DFT results

Task: estimate the RPBE//rev-vdW-DF2 result for the cleavage of adsorbed SiI3 into adsorbed SiI2 and one I adatom on the Si-terminated (021) face of TiSi2 in the C49 structure (lattice constants ordered a < c < b) (remark: not checked against measurements; the surface itself rearranges; an adsorbate has partly split).
Answer: reaction energy (each species adsorbed separately) -0.76 eV

Task: estimate the r2SCAN+rVV10//rev-vdW-DF2 result for the reaction CH3C(CH2)C(CH2)(CH3)O* → dmbd* + O* on Ru(0001) (dmbd: 2,3-dimethylbutadiene) (remark: not checked against measurements).
Answer: reaction energy (each species adsorbed separately) -1.46 eV

Task: estimate the optB88-vdW//rev-vdW-DF2 result for the reaction BH2Cl* → BH2* + Cl* on Rh(211) (remark: not checked against measurements).
Answer: reaction energy (each species adsorbed separately) -0.69 eV

Q: What does optB88-vdW//rev-vdW-DF2 give for the reaction SiCl3OH* → SiCl3* + OH* on Si-terminated Mo3Si(110) (remark: not checked against measurements)?
A: The reaction energy (each species adsorbed separately) is -0.61 eV.

Q: What does optB88-vdW//rev-vdW-DF2 give for the reaction SiH2CH3* → SiHCH3* + H* on Co/Si-terminated CoSi(100) (remark: not checked against measurements)?
A: The reaction energy (each species adsorbed separately) is 0.00 eV.

Q: What does rev-vdW-DF2//r2SCAN+rVV10 give for the reaction Ru(dmbd)(CO)3 → Ru(dmbd)(CO)2* + CO* (Ru(dmbd)(CO)3 = tricarbonyl(2,3-dimethylbutadiene)ruthenium) at a full inhibitor layer of trimethoxy(propyl)silane (bound by Si(nPr)(OMe)3 → SiC5H13O2* + CH3O*; 1.7 per nm²) on bare TiN(100) (1.78 nm² cell) (remark: not checked against measurements)?
A: The reaction energy (from the separated reactants to the adsorbed products) is 0.40 eV.

Q: What does r2SCAN+rVV10//rev-vdW-DF2 give for AlH(N(CH3)3)* → AlH* + N(CH3)3* on the Ni(111) surface (remark: this method puts whole depositions too far uphill)?
A: The reaction energy (each species adsorbed separately) is 0.18 eV.

Q: What does ωB97M-V//r2SCAN+rVV10 give for the reaction O-[C5H13O2Si]* + Mo(NtBu)2(NMe2)2 → O-Mo(NtBu)2(NMe2)* + [C5H13O2Si]NMe2 (Mo(NtBu)2(NMe2)2 = bis(tert-butylimido)bis(dimethylamido)molybdenum) at a full inhibitor layer of trimethoxy(propyl)silane (bound by Si(nPr)(OMe)3 + H* → SiC5H13O2* + CH4O; 2.8 per nm²), less one molecule per cell, on amorphous SiO2 with 4.1 OH/nm² (1.45 nm² surface unit cell) (remark: not checked against measurements; one patch of a glass that a learned potential made; the separated products may be too high; the slab has a lower form)?
A: The reaction energy (from the separated reactants to the separated products) is 0.56 eV.

Task: estimate the r2SCAN+rVV10//rev-vdW-DF2 result for the reaction COH* → CO* + H* on N-terminated ε-TaN(10-11) (remark: not checked against measurements).
Answer: reaction energy (each species adsorbed separately) -1.15 eV

Q: What does rev-vdW-DF2 give for SiFN(CH3)2* decomposition to N(CH3)2* + SiF* on an Si-terminated MnP-type RhSi(011) slab with axes labelled so that b < a < c (remark: not checked against measurements)?
A: The reaction energy (each species adsorbed separately) is 0.65 eV.

Task: estimate the rev-vdW-DF2 result for the splitting of CH2NH* into CH2* and NH* on the (010) face of NiSi terminated by nickel and silicon (b the shortest axis, c the longest) (remark: not checked against measurements).
Answer: reaction energy (each species adsorbed separately) -0.53 eV

Task: estimate the r2SCAN+rVV10//rev-vdW-DF2 result for the transfer of one hydrogen atom from NH3* to the surface, leaving NH2*, on Ir(111) initially covered with 1.9 EtCp groups/nm² (1.61 nm² surface supercell) (remark: not checked against measurements).
Answer: reaction energy (each species adsorbed separately) 0.34 eV

Task: estimate the optB88-vdW//rev-vdW-DF2 result for MoO((CH3)3CN)* → Mo((CH3)3CN)* + O* on Mo(111) (remark: this method puts whole depositions too far uphill).
Answer: reaction energy (each species adsorbed separately) 0.68 eV

Task: estimate the HSE06-D3(BJ)//r2SCAN+rVV10 result for the reaction Hf(NMe2)4 → HfC8H24N4(H)* (in which the surface's O-H bond parts, with what it took from the surface in brackets; Hf(NMe2)4 = tetrakis(dimethylamido)hafnium) at a full inhibitor layer of methoxytrimethylsilane (bound by SiMe3(OMe) + H* → SiC3H9* + CH4O; 2.5 per nm²), less one molecule per cell, on amorphous HfO2 with 6.7 OH/nm² (1.19 nm² surface unit cell) (remark: not checked against measurements; one patch of a glass that a learned potential made).
Answer: reaction energy (from the separated reactants to the adsorbed products) -1.50 eV

Task: estimate the rev-vdW-DF2 result for the reaction Ti(C2H4)CpCl2* → TiCpCl2* + C2H4* on Al-terminated γ-TiAl(110) (remark: this method puts whole depositions too far uphill).
Answer: reaction energy (each species adsorbed separately) -0.54 eV

Task: estimate the r2SCAN+rVV10//rev-vdW-DF2 result for the MoSi2(10-11) surface reaction Si2H6* → SiH3SiH2* + H* (hexagonal crystal structure, Si-terminated slab) (remark: not checked against measurements; a bond is so stretched that an adsorbate may be little more than its pieces).
Answer: reaction energy (each species adsorbed separately) -1.44 eV